Computed values

With PBE0-D3(BJ)/SMD//B3LYP-D4, we obtain for the aqueous cleavage of the In-O bond of In(OH)2(H2O)-OIn(OH)2(H2O) (a cluster model of In2O3) by HF2⁻ with NH4⁺ (3 further explicit waters, etchant at 1 mol/L, its parts already together, a path on which the metal first binds the new group) (remark: this method missed its lab check; the metal has fewer neighbors than in many solids, so may react far more easily than its film; the metal may hold too few waters; ωB97M-V's barriers on metals are below measured ones; forms with a further bridge, which can be much lower, were left out) a Δ‡G at 25 °C (greatest increase from the reactants or any preceding local minimum, counting those off the path) of 46.2 kJ mol⁻¹ and a log10 of the reaction rate per bond in 1/s from the Eyring equation at 25 °C with the preassociated etchant complex at 1 M of 4.7.
With HSE06 on r²SCAN geometries, we obtain for an O atom (neighbours Ga at 1.86 Å (which has 4 O), Zn at 2.08 Å (4 O), In at 2.22 Å (4 O), In at 2.31 Å (6 O); 4.06 Å from the defect) at an O vacancy holding one H (charge 0; as H on metal; the missing O was bonded to 1 In and 3 Zn; nearest metals Zn at 1.8 Å, Zn at 2.3 Å, Zn at 2.3 Å, In at 3.1 Å and Zn at 3.6 Å) in amorphous In-Ga-Zn-O (In:Ga:Zn = 2:1:2) (remark: not checked against measurements; a learned potential made the glass; this form is never the stable one in HSE06) a one-third of the trace of the ¹⁷O hyperfine tensor of -37.7 MHz, a ¹⁷O hyperfine principal value (smallest in magnitude) of -27.5 MHz, an intermediate-magnitude principal value of the ¹⁷O hyperfine tensor of -27.6 MHz and a ¹⁷O hyperfine principal value (largest in magnitude) of -58.1 MHz.
Calculations on Be on Al's site in wurtzite AlN (space group P63mc) (charge 0, spin 1/2, about C3v symmetry, nucleus: N with 4 Al at 1.89 to 1.90 Å, 2.88 Å from the atom with the most spin, mean of 3 alike) with r²SCAN on HSE06 geometries yield a ¹⁴N nuclear quadrupole coupling constant of 0.21 MHz and a site spin magnetisation (Voronoi-cell integration) of 0.047 electrons.
With optB88-vdW//rev-vdW-DF2, we obtain for RhCl(CO)2 adsorbed on the Si-terminated (011) surface of MnP-type RhSi (axes b < a < c) with 7.6 Cl per nm² adsorbed beforehand (supercell area of 1.58 nm²) (remark: the same calculation in rev-vdW-DF2 missed its lab check on clean surfaces; the layer rearranges into a higher form than its reference, and a lower one may exist; an adsorbed state may be short-lived) an adsorption energy ΔE_ads (exothermic negative) of -1.94 eV.
Calculations on the reaction Si-O + NH3 → Si-NH2 + H-O of one molecule with one Si-O bond in amorphous Zn2SiO4 (at one 1.64 Å bond picked as typical, with the attacked Si bonded to 4 O, and the leaving O to 1 Si and 2 Zn at angles of 121° and 125° to the bond, with the molecule beside it, before it reacts) with r²SCAN+rVV10 (remark: a learned potential made the glass; other bonds change too) yield a r(Si_attacked–O_leaving) of 1.63 Å, a separation between the Si under attack and the incoming molecule's N of 3.29 Å, a distance between the N of the molecule and the transferred H of 1.02 Å and a d(O_leaving–H_transferred) of 3.44 Å.
With RPBE ΔSCF on r²SCAN+rVV10 geometries, we obtain for a C atom (in C2H5Ga; bonded to 3 H and C) of reacted GaEt3 (split into C2H5Ga (on Pd) and 2 × C2H5 (on Pd)) on bare Pd(111) surface (areal coverage of 0.95 per square nanometer) (remark: its lab check passed, but had no case like this; other products may be lower; a charge-transfer final state, so the main line may lie higher) a C 1s binding energy (referenced to the Fermi level, calibrated to one measured line) of 284.75 eV.
Calculations on the reaction Sc* + 3 F* + HBr(g) → Sc vacancy + ScF2Br(g) + HF(g) at a top Sc atom (originally bonded to 6 F) on ScF3(100) at its sixfold site (1.62 nm² cell) with RPBE//r²SCAN+rVV10 (remark: r2SCAN+rVV10 missed its lab check on which materials etch; includes a rearrangement of the surface; the vacancy's form may be peculiar to r2SCAN+rVV10) yield a ΔE_overall per atom removed of 4.30 eV.
Calculations on SiCl4 adsorbed on Ru/Si-terminated CsCl-type RuSi(110) precovered with 3.1 PF3 per nm² (supercell area of 0.97 nm²) with optB88-vdW//rev-vdW-DF2 (remark: the same calculation in rev-vdW-DF2 missed its lab check on clean surfaces) yield an adsorption energy ΔE_ads (exothermic negative) of -0.59 eV and an adsorption energy penalty vs. the clean surface (positive = weaker binding) of -0.09 eV.
With HISS + transition-state theory with a kT/h prefactor, we obtain for an O vacancy in the near-interface region of SiO2 on strained Si0.5Ge0.5(001) (matched to Si) (0.9 Å into the Si0.5Ge0.5 from interface 1, total charge 0, reaction: Si-Si + H2O → Si-OH + H-Si) (remark: one path at one site in one model; the bonds that change differ from those named; the reactants have a lower arrangement; not checked against measurements) a log10 of the ZPE-corrected forward rate constant in s⁻¹ at 125 °C of 10.1 and a log10 of the ZPE-corrected forward rate constant in s⁻¹ at 400 °C of 11.5.
With HSE06 on r²SCAN geometries, we obtain for α-Ga2O3 (R-3c) doped with Ge on 3.12% of the Ga sites (1.3×10²¹ cm⁻³) (non-SOC calculation, ordered array of neutral impurities, host at its undoped r2SCAN lattice constants) (remark: this method missed its lab check) an ε_F − ε_v of 5.717 eV, a m*_e,opt of 0.412 m_e and a bare free-carrier plasmon energy of 2.08 eV.
Calculations on Zn-substituted cubic BN (F-43m) ([Zn] = 1.3×10²¹ cm⁻³, 1.56% of B sites) (non-SOC calculation, ordered array of neutral impurities, host at its undoped r2SCAN lattice constants) with LAK on r²SCAN geometries (remark: not checked against measurements; its carriers are neither clearly free nor bound; the valence band edge is ill-defined) yield a theoretical average minority-spin in-gap impurity band energy relative to the VBM of 0.36 eV, a theoretical bottom of the dopant-induced minority-spin band in the bandgap, referenced to the top of the valence band of 0.26 eV, a theoretical E_top − E_VBM of the minority-spin in-gap impurity band of 0.49 eV, a minority-spin in-gap impurity band filling of 51 %, an in-gap IB weight on Zn (minority spin, ↓) of 19 % and a fraction of the minority-spin in-gap impurity band localized on the nearest neighbors of Zn of 38 %.
Calculations on the Ir_Si defect in β-Si3N4 (space group P63/m) (charge -1, spin 1, about Cs symmetry, nucleus: Si with 4 N at 1.67 to 1.79 Å, 2.8 Å from the atom with the most spin) with DD-PBE0 on HSE06 geometries (remark: the ground state is unsure; the isotropic part lacks core polarization) yield a ²⁹Si Fermi contact term of 4.42 MHz and a ²⁹Si anisotropic hyperfine parameter b (with A∥ = a + 2b) of -0.79 MHz.
With r²SCAN molecular dynamics, we obtain for the recoil ejection of MoF from the surface of pristine Mo(100) after an uptake of 5.1 F atoms nm⁻² (7.331 eV outward recoil normal to the surface applied to all of MoF including shared ligands, one trajectory, 9 Mo-Mo and 1 F-Mo bonds to the surface, Mo 1.48 Å below the highest atom, A = 0.79 nm², T = 0 K) a potential energy change at 15.75 fs of 1.22 eV, a potential energy change at 32.95 fs of 2.67 eV, a potential energy change at 52.31 fs of 3.89 eV, a potential energy change at 75.2 fs of 4.96 eV, a potential energy change at 104.62 fs of 5.68 eV and a potential energy change at 140.58 fs of 6.08 eV.
Calculations on polar orthorhombic Hf0.75Zr0.25O2 with Si substituting for 3.12% of the cations (fully relaxed, single Hf23Zr8SiO64 SQS) with HSE06 (remark: not checked against measurements) yield a lattice parameter a of 5.273 Å, a lattice parameter b of 5.025 Å and a c-axis lattice constant of 5.055 Å.
Calculations on the Ag_Cd defect in CdTe (spin magnetic moments of 1 and 0 μB in charge states 0 and -1, respectively) with DD-r²SCAN (remark: from an extrapolated curve; such values missed their lab check) yield a Franck–Condon relaxation energy in charge state 0 after a vertical transition from charge state -1 of 0.07 eV and a Huang–Rhys factor in charge state 0, starting from the geometry of charge state -1 of 6.7.
With r²SCAN with half a core hole, we obtain for an O atom (of a hydroxyl; neighbours Ga at 1.92 Å (which has 4 O), Ga at 1.98 Å (4 O); H at 0.977 Å; 0.98 Å from the defect) at interstitial H (charge +1; as a hydroxyl; nearest metals Ga at 2.4 Å, Ga at 2.5 Å, Ga at 2.5 Å, Ga at 2.6 Å and In at 3.2 Å) in In-Ga-O in the amorphous phase (In:Ga at. ratio 1:1) (1 eV broadening, energies calibrated against the measured ZnO peak) (remark: such values missed their lab check; a learned potential made the glass) a rising-edge energy at 0.25 Mb in the O K-edge absorption spectrum of 534.32 eV, a center of gravity of the O K-edge absorption from 528 to 548 eV of 540.26 eV and a photon energy hν of the single maximum in the O K-edge photoabsorption cross-section of 540.1 eV.
With PBEsol on HSE06 geometries, we obtain for N_O-N_O in monoclinic ZrO2 (charge +3, spin 1/2, on the O site with 3 Zr at a mean 2.09 Å and the O site with 3 Zr at a mean 2.09 Å, about C1 symmetry, nucleus: Zr with 6 O at 2.04 to 2.26 Å and 1 N at 2.49 Å, 2.49 Å from the atom with the most spin) (remark: the isotropic part is numerically unsure by about 3 MHz; the isotropic part lacks core polarization) an a_iso(⁹¹Zr) of -12.5 MHz.
Calculations on [Y(C2H4NO2)2(H2O)4]+ in aqueous media (dodecahedral, singlet, ligand bound by 2 amine N and 2 carboxyl O; ligand, in any protonation state: glycinate) with B3LYP-D4/C-PCM with no outer waters yield an O–H bond length of the H with the most positive partial charge of 0.970 Å, a zero-point energy (ZPE) of 618.9 kJ mol⁻¹ and a CN of Y of 8.
With r²SCAN, we obtain for Hf_Si-Na_i in α-quartz SiO2 (space group P3221) (net charge +1 e) (remark: such values missed their lab check) an initial-state O 1s core-level shift ΔE_B with respect to the perfect crystal for the atom at 1.3 Å from the defect centre of 0.74 eV, an initial-state O 1s core-level shift ΔE_B with respect to the perfect crystal for the atom at 2.2 Å from the defect centre of 0.47 eV, an initial-state O 1s core-level shift ΔE_B with respect to the perfect crystal for the atom at 2.4 Å from the defect centre of 1.37 eV, an initial-state Si 2p core-level shift ΔE_B with respect to the perfect crystal for the atom at 2.6 Å from the defect centre of 0.81 eV, an initial-state O 1s core-level shift ΔE_B with respect to the perfect crystal for the atom at 2.6 Å from the defect centre of 1.15 eV and an initial-state O 1s core-level shift ΔE_B with respect to the perfect crystal for the atom at 2.7 Å from the defect centre of 0.42 eV.
Calculations on Ti on Hf's site next to Y on Zr's site in HfZrO4 (space group Pc) (polar orthorhombic phase, Hf and Zr in alternate (001) planes, charge 0, spin 1/2, about C1 symmetry, nucleus: Zr with 7 O at 1.98 to 2.29 Å, 3.15 Å from the atom with the most spin) with HSE06 (remark: hardly checked against measurements for such a metal; a lower, rearranged state exists; the isotropic part is numerically unsure by about 3 MHz; the isotropic part lacks core polarization) yield a ⁹¹Zr principal hyperfine coupling constant of smallest magnitude of 3.29 MHz, an A(⁹¹Zr) principal value (middle in magnitude) of 3.87 MHz and a ⁹¹Zr hyperfine interaction tensor eigenvalue of greatest magnitude of 4.14 MHz.
Calculations on the reaction Zn(C2H5)2* + WCl6* → Zn(C2H5)2Cl* + WCl5* on W(110) with RPBE//rev-vdW-DF2 (remark: only an estimate, as no saddle converged) yield an activation energy relative to the separately adsorbed reactants of 0.84 eV.
With RPBE//rev-vdW-DF2, we obtain for PF* dissociation to F* and P* on the Al-terminated Ni2Al3(10-11) surface (remark: not checked against measurements) an energy of reaction with all species adsorbed separately of -2.19 eV.
Calculations on one H2O molecule in amorphous phase of MgAl2O4 with transition-state theory on r²SCAN+rVV10 (remark: not checked against measurements; a learned potential made the glass; for the intact gas, which may also react with the glass; may be too low, as a cell with no path isn't counted; uncertain by an order of magnitude or more; a real film may be far more permeable; in some cells the gas reacts beyond the saddle) yield a log10 of the permeability coefficient in mol/(m·s·Pa) at infinite dilution and 25 °C, median over 2 simulation cells of -54.4, a log10 of the permeability coefficient in mol/(m·s·Pa) at infinite dilution and 200 °C, median over 2 simulation cells of -40.4 and a log10 of the permeability coefficient in mol/(m·s·Pa) at infinite dilution and 400 °C, median over 2 simulation cells of -33.3.
Calculations on Fe on Ga's site next to Li on Ga's site in beta-Ga2O3 (space group C2/m) (charge -1, spin 2, on the Ga site with 4 O at a mean 1.84 Å and the Ga site with 6 O at a mean 2.00 Å, about C1 symmetry, nucleus: Li with 4 O at 1.83 to 2.09 Å, part of the defect, 3.4 Å from the atom with the most spin) with r²SCAN on HSE06 geometries yield a ⁷Li isotropic hyperfine coupling constant of 0.22 MHz, a lithium-7 axial hyperfine parameter (A∥ − a_iso)/2 of 0.86 MHz, a nuclear quadrupole coupling constant of lithium-7 of -0.16 MHz and a site spin magnetisation (Voronoi-cell integration) of 0.004 electrons.